DFT results

formula	symmetry	case	theory	remark	result
Pt2AgSn4	#166	neutral silver-on-platinum antisite defect (Ag_Pt), simulation box of 28 atoms	PBEsol	-	near-Fermi-level density of states (DOS, window half-width ≈ 0.4 eV) 0.366 states/eV per atom
FePt2Ni2	R3m	(11-20) surface, 5.3 Å film	r2SCAN	-	γ_surf 2.12 J/m²
VMo4	C2/m	(100) surface, 12.6 Å film	r2SCAN	-	γ_surf 3.08 J/m²
CoNi3Cu2Al6	#38	-	HSE12	-	near-Fermi-level density of states (DOS, window half-width ≈ 0.4 eV) 0.238 states/eV per atom
ZnCd3Ge2Pb2As8	C2	-	PBEsol	-	heat of formation 0.01 eV/atom
MgIr2O6	#136	-	PBEsol	-	average volume per atom 10.5 Å3/atom
(001)-oriented AuO surface	#15	7.7 Å thick	HSE06	-	near-Fermi-level density of states (DOS, window half-width ≈ 0.2 eV) 0.357 states/eV per atom
Ag2Nb2SeS5	#8	-	PET-OMAD-S (machine-learned potential)	-	K0 91 GPa
Nb6BiSb	#200	-	LDA	-	near-Fermi-level density of states (DOS, window half-width ≈ 0.4 eV) 0.713 states/eV per atom
Zr6CrN7	#166	neutral zirconium vacancy (V_Zr) (site 2 of 3), simulation box of 42 atoms	HSE06	-	near-Fermi-level density of states (DOS, window half-width ≈ 0.4 eV) 0.221 states/eV per atom; spin polarisation near the Fermi level -11.16 %; maximum local spin moment 2.519 μB
Ir3Rh	P4/mmm	Cu substituting for Ir (next to 12 Ir), 1 in 24	BEEF-vdW	doubtful: it includes the strain energy of another functional's geometry	ΔE_sub 0.47 eV
(100)-oriented Ir3CuZn4 surface	#139	6.3 Å thick	r2SCAN	-	γ_surf 1.83 J/m²
YSc2Cu	-	(110) slab, thickness ≈ 8 Å, indices referred to the ordered cell, Hf substituted for the outermost Sc	HISS	-	total magnetic moment per atom 0.02 μB per atom
PtInF6	C2/m	Sn substituting for In, 1 in 4	r2SCAN+D3(BJ)	-	near-Fermi-level density of states (DOS, window half-width ≈ 0.4 eV) 0.343 states/eV per atom
ZrP	#160	neutral phosphorus vacancy (V_P) (site 1 of 2), simulation box of 28 atoms	HSE06	-	near-Fermi-level density of states (DOS, window half-width ≈ 0.4 eV) 0.306 states/eV per atom
Ag2SnSb	#11	neutral tin vacancy (V_Sn), simulation box of 32 atoms	HSE06	-	near-Fermi-level density of states (DOS, window half-width ≈ 0.4 eV) 0.313 states/eV per atom